Calculated properties

## anatase TiO2 [I41/amd], Fe on Ti's site, net spin 4 μB at charge +2 and 3 μB at charge +1
r2SCAN meta-GGA results
remark: the same atoms are lower as another defect; the spin is unsure; from an extrapolated curve; such barriers missed their lab check, and real ones can be far lower
non-radiative electron-capture barrier by Marcus theory, starting from charge state +2: 0.90 eV

## c-In2O3, Te substituting for O (Te_O), M_tot = 1 μ_B at q = +1, M_tot = 0 μ_B at q = 0
HISS results
remark: one charge is never the lowest (negative U); the host also self-traps holes; such barriers missed their lab check, and real ones can be far lower
non-radiative hole-capture barrier by Marcus theory, starting from charge state 0: 0.33 eV

## cubic diamond (C), substitutional O impurity (O_C), M_tot = 0 μ_B at q = 0, M_tot = 1 μ_B at q = -1
HISS results
remark: the spin is unsure; may be a broken-symmetry spin state; other motions may carry the capture; such barriers missed their lab check, and real ones can be far lower
non-radiative electron-capture barrier by Marcus theory, starting from charge state 0: 1.09 eV

## baddeleyite (ZrO2), C interstitial (C_i), M_tot = 1 μ_B at q = +1, M_tot = 0 μ_B at q = 0
HISS results
remark: one charge is never the lowest (negative U); the host also self-traps holes; such barriers missed their lab check, and real ones can be far lower
non-radiative hole-capture barrier by Marcus theory, starting from charge state 0: 1.30 eV

## 4H-SiC, Ge-vacancy pair (Ge_Si–V_Si), Si(k) and Si(k) sites, total magnetization 2 μ_B (q = -2) and 1 μ_B (q = -3)
HSE06 hybrid DFT results
remark: the spin is unsure; the pair isn't bound at some charges; the carrier changes its orbital on the way; such barriers missed their lab check, and real ones can be far lower
non-radiative electron-capture barrier by Marcus theory, starting from charge state -2: 0.01 eV